H-terminated Si(100)-(2×1) with one H per dimer atom, reaction Si-H* + CoCp2 → Si-C5H5* + CoH(C5H5) (ligand's swap with surface hydrogen), surface supercell of 1.18 nm² by r2SCAN+rVV10 => d_Si-C (new bond, final state) 1.94 Å